Calculated properties

r2SCAN+rVV10 run on clean monoclinic HfO₂(-111) surface, surface Hf atom (bonded to 6 O, and to Cl of the adsorbate; 1.3 Å below the adsorbate-free surface's top heavy atom; one of 2 alike) beside intact adsorbed MoOCl4, θ = 0.76 nm⁻² finished: Hf-O bond length (min) = 2.09 Å, max. Hf-O bond distance = 2.21 Å, surface–adsorbate Hf–Cl bond length = 2.65 Å